SnNi₉Cr₂ (P4/mmm), neutral Vac_Sn center, periodic cell with 48 atoms | PBEsol | density of states within about 0.4 eV of the Fermi level 1.214 states/eV per atom | spin polarisation near the Fermi level 47.36 % | net spin moment of the cell 13.22 μB | largest spin moment on one atom 1.874 μB
WRh5 (Amm2), neutral Rh vacancy (site 2 of 5), 36-atom cell | PBEsol | density of states within about 0.4 eV of the Fermi level 1.034 states/eV per atom
dizirconium silicide (I4/mcm), vanadium-for-Zr substitution, 1 in every 16 substituted | r²SCAN | density of states within about 0.4 eV of the Fermi level 0.519 states/eV per atom
IrTi₂WO₈ (Cmm2) | HISS | density of states within about 0.4 eV of the Fermi level 0.123 states/eV per atom
ZnPd₁₄Nb (P4/mmm) | optB88-vdW | density of states within about 0.4 eV of the Fermi level 1.006 states/eV per atom
Rh₆ScAs₄ (P-6m2), Si_As center (9-fold site), 1 in every 12 substituted | HSE06 | density of states within about 0.4 eV of the Fermi level 0.382 states/eV per atom
RuPdSrGe₂ (I-4m2), neutral Vac_Ge center, periodic cell with 25 atoms | HSE06 | density of states within about 0.4 eV of the Fermi level 0.351 states/eV per atom
NbW2CrN2 (P4mm) | r²SCAN | density of states within about 0.4 eV of the Fermi level 0.343 states/eV per atom
W₂TaTi (P-3m1), neutral Ti_W center (next to 4 Ta, 3 Ti and 1 W), periodic cell with 36 atoms | r²SCAN | density of states within about 0.4 eV of the Fermi level 1.012 states/eV per atom
pyrite-type iron ditelluride (Pa-3) | r2SCAN+rVV10 | density of states within about 0.4 eV of the Fermi level 0.970 states/eV per atom
TaNbRu4Co2 (Pmm2), Pb substituting for Ta, 1 in 4 | r²SCAN | density of states within about 0.4 eV of the Fermi level 1.086 states/eV per atom
Pd₆BBi₂ (Fm-3m) | MGGAC | density of states within about 0.4 eV of the Fermi level 0.537 states/eV per atom